Simulation summary

We ran LDA on the Pd-Ag compound PdAg (#221) (remark: doubtful: the average over energy may be far from the value at the Fermi level itself, and can even change the other way) and found that its density of states within about 0.2 eV of the Fermi energy is 0.722 states/eV per atom. We ran r²SCAN on the Y-Sc-Ti compound YScTi (#107) and found that its density of states within about 0.2 eV of the Fermi energy is 1.633 states/eV per atom, its ⟨v_F⟩ is 2.116 10⁵ m/s, its ħω_p (directional average) is 3.173 eV, its in-plane Drude plasma frequency is 3.562 eV, its c-axis Drude plasma frequency is 2.199 eV and its ρ_0λ averaged over transport directions is 12.49 10⁻¹⁶ Ω m².